{"compound": "Sr-Mg-Zn-Ga compound SrMgZn2Ga", "space_group": "Imm2", "method": "r²SCAN", "electrons per atom (filled shells, Zn 3d)": 10, "band centre from the Fermi level (filled shells, Zn 3d) [eV]": -7.24, "electrons per atom (filled shells, Ga 4s)": 1.7, "band centre from the Fermi level (filled shells, Ga 4s) [eV]": -6.09, "electrons per atom (filled shells, Ga 4p)": 3.5, "band centre from the Fermi level (filled shells, Ga 4p) [eV]": -1.81}